DFT results

## GdSn3 (P4/mmm)
DFT (PBEsol) results
electronic density of states near the Fermi level (within about 0.4 eV): 0.852 states/eV per atom
largest atomic spin magnetic moment: 6.952 μ_B